Simulation summary

With r²SCAN on r²SCAN+rVV10 geometries, we obtain for 2H-phase MoS2 (P63/mmc) with 1% O-for-S substitution (dopant concentration 3.7×10²⁰ cm⁻³) (bulk layered host at its undoped r2SCAN+rVV10 lattice constants, regularly spaced neutral dopants, without spin-orbit effects) (remark: not checked against measurements) a valence-band shift ΔE_v relative to the undoped crystal, aligned at the host cores of 0.011 eV, a Bloch spectral weight of the VB edge of 99 %, an O character at the top of the valence band of 0.5 %, a dopant-induced CB edge shift (host-core reference) of 0.014 eV, a conduction-band-edge spectral weight after doping of 98 % and a proportion of the CBM wavefunction residing on O of 0.2 %. With r²SCAN, we obtain for ZnO:Ta (P6₃mc) with [Ta] = 5.9×10²⁰ cm⁻³ (1.39% of Zn sites) (neutral impurities periodically arranged on sites of 3m symmetry, undoped crystal's r2SCAN cell dimensions, no spin-orbit interaction) (remark: not checked against measurements; another form is close in energy, and other methods may prefer it) a valence-band shift ΔE_v relative to the undoped crystal, aligned at the host cores of -0.021 eV, a Bloch spectral weight of the VB edge of 89 % and a Ta character at the top of the valence band of 0.0 %.